Simulation summary

DFT-r2SCAN run on RaMgPH in P3m1, +1% biaxial (0001) strain at constant perpendicular cell length finished: min. optical phonon freq. at Γ (imag. as negative) = 115.8 1/cm, direction-averaged optical dielectric constant = 6.682, orientationally averaged refractive index in the long-wavelength limit = 2.585